DFT results

Formula  Space group  Method  Energy of formation [eV per atom]
Hf₂Zr₂CN₃  Cmmm  PET-OMAD-S (machine-learned potential)  -1.76